Formula	Space group	System	Functional	Remark	Work function φ [eV]
V2GeO6	C2/m	(100) surface, 6.9 Å film	DFT-PBEsol	-	5.57
L10 AuCu	P4/mmm	(101) surface, 15.5 Å film	DFT (r2SCAN)	-	4.97
TiNbSi₄	C2/m, #12	(001) surface, 14.3 Å film	r2SCAN+D3(BJ)	-	4.42
RuNi3Al4	P4/mmm	(110) surface, 8.3 Å film	r2SCAN+rVV10	-	4.90
IrZn₂Ge	P6₃/mmc, #194	(0001) surface, 12.3 Å film	HISS	-	3.88
PuTe	Fm3̄m, #225	(110) surface, 8.7 Å film	PBEsol+SOC	-	3.21
Sc2HfGe2	P4/mbm	(100) surface, 7.1 Å film	hybrid DFT (HSE06)	-	3.68
ScIrGa	Pnma	(100) surface, 6.3 Å film	DFT (LDA)	-	3.03
Sr₆RhSb₂	P6̄2m, #189	(101̄0) surface, 15.0 Å film	r2SCAN+SOC	-	2.39
Hf2GaC	R-3m	(11-20) surface, 9.8 Å film	DFT-PBEsol	-	3.46
Al₂C	P3̄m1, #164	(112̄0) surface, 7.7 Å film	MVS	-	4.83
CaZn₂AlSi	Imm2, #44	(100) surface, 12.0 Å film	optPBE-vdW	-	4.07
Mg₂InN	-	(112̄0) slab, about 8 Å thick (on the ordered crystal's own axes)	DFT (r2SCAN)	-	3.84
La₃Te₂S	P3̄m1, #164	(101̄0) surface, 11.2 Å film	DFT (LDA)	-	3.38
MgPt₂Zn₂Ga₂	R3̄m, #166	(112̄0) surface, 4.3 Å film	r2SCAN+D3(BJ)-ATM	-	4.11
Pd₅Ni₂	I4/mmm, #139	(100) surface, 4.0 Å film	DFT (r2SCAN)	-	4.55
RuIr₂Si₂	P3̄m1, #164	(112̄0) surface, 11.9 Å film	r2SCAN+SOC	-	4.93
RhPt	I4₁/amd, #141	(110) surface, 6.8 Å film	hybrid DFT (HSE06)	-	4.74
PVS₄	C2/m, #12	2D sheet, 2 layers	DFT (LDA)	doubtful	5.27
MgSc₃In	Cmcm, #63	(010) surface, 10.3 Å film	DFT-PBEsol	-	3.24
Ga₂V₂O₇	C2/m, #12	(110) surface, 14.6 Å film	DFT-PBEsol	-	4.53
ScTiIrNi	F4̄3m, #216	(110) surface, 4.4 Å film	DFT (r2SCAN)	-	3.64
SrMg₂Au₄Al	R3̄m, #166	(101̄0) surface, 3.9 Å film	hybrid DFT (HSE06)	-	3.06
V₄AuAsN₂	P6̄m2, #187	(112̄0) surface, 6.0 Å film	hybrid DFT (HSE06)	-	4.25
SrMgAl₄	P6/mmm, #191	(101̄0) surface, 8.0 Å film	hybrid DFT (HSE06)	-	4.41
TiTaAl	P6₃/mmc, #194	(101̄0) surface, 7.9 Å film	HSE12	-	3.96
Pd₆Cu₅Ge	-	(010) slab, about 13 Å thick (on the ordered crystal's own axes)	DFT (LDA)	-	5.04
PdZrWSe6	Cm	sheet, 2 layers	rVV10	doubtful	5.54
Y₄Zn₃Al	R3̄m, #166	(101̄0) surface, 7.2 Å film	DFT (r2SCAN)	-	3.34
HfNbN₂	Pbcm, #57	(110) surface, 8.0 Å film	HISS+SOC	-	3.53
WTiO₄	I4₁md, #109	(110) surface, 4.7 Å film	DFT-PBEsol	-	4.92
V₃Ga₂	P4/mbm, #127	(100) surface, 9.8 Å film	DFT (r2SCAN)	-	4.39